{"formula": "ditantalum pentoxide", "sg": "Cmmm, orthorhombic", "case": "(010) slab, film 13.1 angstroms in thickness", "xc": "GGA-PBE", "CBM depth below vacuum [eV]": 4.6, "observed": "Ta2O5 (phase not stated): electron affinity 3.3 eV"}
{"formula": "stannous sulfide", "sg": "Pnma, orthorhombic", "case": "(010) slab, film 4.0 angstroms in thickness", "xc": "HSE", "CBM depth below vacuum [eV]": 3.7, "observed": "SnS (Pnma): electron affinity 3.65 eV (single crystal, 300 K, XPS and IPES)"}
{"formula": "aluminium nitride", "case": "2D form", "xc": "optB88-vdW", "CBM depth below vacuum [eV]": 2.4}
{"formula": "Ta2ZnS4", "sg": "P-3m1, trigonal", "case": "2D form, thickness 1 layer", "xc": "DFT-LDA", "CBM depth below vacuum [eV]": 5.5}
{"formula": "hafnium titanate", "sg": "C2/m, monoclinic", "case": "(001) slab, film 12.9 angstroms in thickness", "xc": "GGA-PBEsol", "CBM depth below vacuum [eV]": 3.6}
{"formula": "rock salt lithium chloride", "case": "(110) slab, film 19.7 angstroms in thickness", "xc": "GGA-PBEsol", "CBM depth below vacuum [eV]": 1.5}
{"formula": "Al5GaTe3Se3", "case": "2D form", "xc": "revPBE", "remark": "doubtful", "CBM depth below vacuum [eV]": 3.1}
{"formula": "lithium indium disulfide", "sg": "R3m, rhombohedral", "case": "(11-20) slab, film 3.8 angstroms in thickness", "xc": "HSE06@PBE", "CBM depth below vacuum [eV]": 3.1}
{"formula": "β-plumbous fluoride", "case": "(111) slab, film 10.4 angstroms in thickness", "xc": "HSE06@PBE", "CBM depth below vacuum [eV]": 2.3}
{"formula": "W2S3Se", "sg": "Pm, monoclinic", "case": "2D form, 2L", "xc": "HSE06@PBE", "remark": "doubtful", "CBM depth below vacuum [eV]": 3.3}
{"formula": "cubic boron nitride", "case": "(110) slab, film 15.3 angstroms in thickness", "xc": "HSE06@PBE", "CBM depth below vacuum [eV]": 3.6, "observed": "BN (cubic, F-43m): electron affinity -0.3 eV"}
{"formula": "moganite (silicon(IV) oxide)", "case": "(001) slab, film 10.3 angstroms in thickness", "xc": "PBE0@PBE", "CBM depth below vacuum [eV]": 3.7, "observed": "SiO2 (amorphous): electron affinity 0.9 eV (298 K)"}
{"formula": "SrZrO2", "sg": "R3m", "case": "(11-20) surface, 7.3 Å film", "xc": "HSE", "remark": "doubtful", "CBM depth below vacuum [eV]": 2.3}
{"formula": "Hg2MgSTe2", "sg": "Imm2, orthorhombic", "case": "(100) slab, film 6.7 angstroms in thickness", "xc": "GGA-PBEsol", "CBM depth below vacuum [eV]": 4.4}
{"formula": "ZnHgSeTe", "sg": "R3m, rhombohedral", "case": "(11-20) slab, film 8.8 angstroms in thickness", "xc": "HSE", "CBM depth below vacuum [eV]": 4.0}
{"formula": "Au2S3", "sg": "Fdd2", "case": "(010) surface, 10.8 Å film", "xc": "HSE06@PBE", "remark": "doubtful: the step to a band edge, which was taken from another method's bands, may not hold here", "CBM depth below vacuum [eV]": 4.8}
{"formula": "WSSe", "sg": "Imm2, orthorhombic", "case": "2D form, 2L", "xc": "rev-vdW-DF2", "CBM depth below vacuum [eV]": 3.8}
{"formula": "In3GaAlP5", "sg": "R3m, rhombohedral", "case": "(11-20) slab, film 8.1 angstroms in thickness", "xc": "HSE03", "CBM depth below vacuum [eV]": 3.8}
{"formula": "β-Sn3N4", "sg": "P63/m", "case": "(0001) surface, 3.4 Å film", "xc": "GGA-PBE", "CBM depth below vacuum [eV]": 5.1}
{"formula": "WMoSe4", "sg": "Pmmn, orthorhombic", "case": "2D form, thickness 1 layer", "xc": "rev-vdW-DF2", "CBM depth below vacuum [eV]": 3.9}
{"formula": "AlBiO3", "sg": "R-3, rhombohedral", "case": "(11-20) slab, film 7.6 angstroms in thickness", "xc": "PBE+D3(BJ)", "CBM depth below vacuum [eV]": 3.5}
{"formula": "tetragonal BiOI", "sg": "P4/nmm", "case": "sheet, 1 layer", "xc": "optB88-vdW", "CBM depth below vacuum [eV]": 4.9}
{"formula": "Ga5P2As3", "sg": "R3m, rhombohedral", "case": "(11-20) slab, film 3.9 angstroms in thickness", "xc": "r²SCAN", "CBM depth below vacuum [eV]": 3.6}
{"formula": "Mo2S3Te", "case": "2D form", "xc": "GGA-PBEsol", "CBM depth below vacuum [eV]": 3.9}